- orthorhombic NaIn2I3 [No. 71]: r²SCAN+rVV10 V/N 38.3 Å^3/atom
- VCr2Mn [I4/mmm]: DFT (r2SCAN) V/N 13.2 Å^3/atom
- triclinic Mn(O2)F4 [No. 2]: r²SCAN+rVV10 V/N 12.6 Å^3/atom
- orthorhombic Ni6SnSb [No. 25]: DFT (r2SCAN) V/N 12.5 Å^3/atom